DFT results

Formula  Case  Theory  Remark  Result
amorphous SiO2 of ordinary density, built by bond switching  one triplet O2 molecule, at one cell's lowest site, centred 3.15 Å from the nearest atom of the undisturbed glass, closest contact O to O 3.14 Å, at rest  r2SCAN+rVV10  the glass is a bond-switching model; the search can miss sites where the gas takes an electron or reacts  highest harmonic normal-mode frequency of the gas species with the glass network fixed 1640 cm-1; 2nd highest harmonic eigenfrequency of the guest with the glass immobilised 100 cm-1; rigid-host harmonic frequency ω of guest mode 3 (in descending order of frequency) 80 cm-1; 4th highest guest harmonic frequency in the frozen-host approximation 60 cm-1; 5th highest guest harmonic frequency in the frozen-host approximation 50 cm-1; 6th highest guest harmonic frequency in the frozen-host approximation 30 cm-1
organosilicate glass (SiCOH) with two methyl groups to three Si (modelled as Si27C18O45H54)  one NO molecule, at one cell's bottleneck, centred 1.71 Å from the nearest atom of the undisturbed glass, closest contact O to H 2.52 Å, at the transition state  r2SCAN+rVV10  the glass is a bond-switching model; the search can miss sites where the gas takes an electron or reacts; what the saddle joins is unconfirmed; the top is approximate, as no saddle converged  highest harmonic normal-mode frequency of the gas species with the glass network fixed 1990 cm-1; 2nd highest harmonic eigenfrequency of the guest with the glass immobilised 140 cm-1; rigid-host harmonic frequency ω of guest mode 3 (in descending order of frequency) 110 cm-1; 4th highest guest harmonic frequency in the frozen-host approximation 110 cm-1; 5th highest guest harmonic frequency in the frozen-host approximation 80 cm-1
H-free amorphous silicon oxycarbide with 9 at.% C (Si42C10O64 model)  one CH4 molecule, at the saddle point of the hop through one cell's limiting aperture, a ring window of 7 Si and 7 O atoms, centered 2.31 Å from the closest atom of the undeformed glass, nearest contact H–O 2.12 Å  r2SCAN+rVV10  the glass is a bond-switching model  highest harmonic normal-mode frequency of the gas species with the glass network fixed 3360 cm-1; 2nd highest harmonic eigenfrequency of the guest with the glass immobilised 3270 cm-1; rigid-host harmonic frequency ω of guest mode 3 (in descending order of frequency) 3200 cm-1; 4th highest guest harmonic frequency in the frozen-host approximation 3080 cm-1; 5th highest guest harmonic frequency in the frozen-host approximation 1590 cm-1; 6th highest guest harmonic frequency in the frozen-host approximation 1560 cm-1
amorphous hydrogenated silicon carbonitride (a-SiCN:H) containing 21 at.% hydrogen (Si46N32C26H28 model)  one CO molecule, at the top of the barrier in one periodic cell's bottleneck, closest contact 1.96 Å between C of the gas and H of the glass, opening centred 1.66 Å from the nearest atom of the undisturbed structure  r2SCAN+rVV10  the glass is a bond-switching model; for the intact gas, which may also react with the glass; the gas reacts beyond the saddle  highest harmonic normal-mode frequency of the gas species with the glass network fixed 2110 cm-1; 2nd highest harmonic eigenfrequency of the guest with the glass immobilised 350 cm-1; rigid-host harmonic frequency ω of guest mode 3 (in descending order of frequency) 290 cm-1; 4th highest guest harmonic frequency in the frozen-host approximation 240 cm-1; 5th highest guest harmonic frequency in the frozen-host approximation 230 cm-1
amorphous hydrogenated silicon carbonitride (a-SiCN:H) containing 39 at.% hydrogen (Si36N22C28H54 model)  one Ne atom, at the top of the barrier in one periodic cell's bottleneck, closest contact 2.19 Å between Ne of the gas and H of the glass, opening centred 1.96 Å from the nearest atom of the undisturbed structure  r2SCAN+rVV10  the glass is a bond-switching model  highest harmonic normal-mode frequency of the gas species with the glass network fixed 180 cm-1; 2nd highest harmonic eigenfrequency of the guest with the glass immobilised 120 cm-1
glassy phosphosilicate network of composition Si32P4O74 with 0.125 P atoms per Si  one Xe atom, diffusion-path bottleneck for a single cell, surrounding ring of 11 Si, 1 P and 12 O, nearest atom of the undisturbed glass 2.09 Å from the centre, closest gas–glass pair Xe–O at 2.76 Å, evaluated at the transition state  r2SCAN+rVV10  the glass is a bond-switching model  highest harmonic normal-mode frequency of the gas species with the glass network fixed 140 cm-1; 2nd highest harmonic eigenfrequency of the guest with the glass immobilised 80 cm-1
amorphous SiN:H containing 20 at.% hydrogen (modeled as Si44N62H26)  one HF molecule, static structure, most stable location in one simulation box, center-to-nearest-atom distance in undisturbed glass: 2.15 Å, shortest contact: H···N 1.58 Å  r2SCAN+rVV10  the glass is a bond-switching model; for the intact gas, which may also react with the glass  highest harmonic normal-mode frequency of the gas species with the glass network fixed 2510 cm-1; 2nd highest harmonic eigenfrequency of the guest with the glass immobilised 1020 cm-1; rigid-host harmonic frequency ω of guest mode 3 (in descending order of frequency) 1000 cm-1; 4th highest guest harmonic frequency in the frozen-host approximation 240 cm-1; 5th highest guest harmonic frequency in the frozen-host approximation 130 cm-1; 6th highest guest harmonic frequency in the frozen-host approximation 70 cm-1
hydrogenated amorphous carbon (a-C:H) with 36% H (modelled as C96H54)  one H2 molecule, at one cell's lowest site, centred 2.58 Å from the nearest atom of the undisturbed glass, closest contact H to H 2.43 Å, at rest  r2SCAN+rVV10  the glass is a bond-switching model  highest harmonic normal-mode frequency of the gas species with the glass network fixed 4300 cm-1; 2nd highest harmonic eigenfrequency of the guest with the glass immobilised 270 cm-1; rigid-host harmonic frequency ω of guest mode 3 (in descending order of frequency) 220 cm-1; 4th highest guest harmonic frequency in the frozen-host approximation 200 cm-1; 5th highest guest harmonic frequency in the frozen-host approximation 150 cm-1
Si36O75H6 model of amorphous SiO2 with a 1:6 OH-to-Si ratio  one HCl molecule, at the saddle point of the hop through one cell's limiting aperture, a ring window of 10 Si and 10 O atoms, centered 2.24 Å from the closest atom of the undeformed glass, nearest contact H–O 2.12 Å  r2SCAN+rVV10  the glass is a bond-switching model  highest harmonic normal-mode frequency of the gas species with the glass network fixed 2760 cm-1; 2nd highest harmonic eigenfrequency of the guest with the glass immobilised 430 cm-1; rigid-host harmonic frequency ω of guest mode 3 (in descending order of frequency) 370 cm-1; 4th highest guest harmonic frequency in the frozen-host approximation 230 cm-1; 5th highest guest harmonic frequency in the frozen-host approximation 90 cm-1
borophosphosilicate glass (BPSG) with 3 B and 2 P atoms per 14 Si atoms (Si28B6P4O75 cell)  one Cl2 molecule, at the limiting constriction of one cell, ringed by 6 Si, 1 B, 1 P and 8 O atoms, centre 1.83 Å from the nearest atom of the unperturbed matrix, nearest contact Cl–O at 2.69 Å, in the transition state  r2SCAN+rVV10  the glass is a bond-switching model; a lower path may be missing  highest harmonic normal-mode frequency of the gas species with the glass network fixed 550 cm-1; 2nd highest harmonic eigenfrequency of the guest with the glass immobilised 230 cm-1; rigid-host harmonic frequency ω of guest mode 3 (in descending order of frequency) 180 cm-1; 4th highest guest harmonic frequency in the frozen-host approximation 160 cm-1; 5th highest guest harmonic frequency in the frozen-host approximation 100 cm-1